r2SCAN run on AlInO5P (P1) finished: In2PO5–Al2PO5 mixing energy (P-1 endmembers as reference) = -25.36 meV per atom